Calculated properties

Within r²SCAN, the (0001) surface of ZrTi2N2 [P-3m1] (remark: perhaps lowered by a distortion) is found to have a γ_surf of 2.07 J/m². Within r2SCAN+rVV10, a (01-15)-oriented rhombohedral Bi1 Sn3 Te4 surface [R-3m] is found to have a γ_surf of 0.31 J/m². Within r²SCAN, the (10-10) surface of TaFeB [P-62m] is found to have a γ_surf of 3.49 J/m². a (001)-oriented orthorhombic Ba5 Nb2 O10 surface [Cmc21] was studied in r²SCAN, where its γ_surf equals 0.58 J/m².